First-principles data

When InTlTe (Pnma) (on the lattice of AgTlTe) is calculated with PBEsol, the lowest optical phonon at the zone centre (negative if imaginary) is -27.88 cm⁻¹.
We ran rigid-ion Morse (force field) on GeSiO₄ (#31) ([001]–[100] shear strain: +3%) and found that its lowest optical phonon at the zone centre (negative if imaginary) is 150.8 cm⁻¹.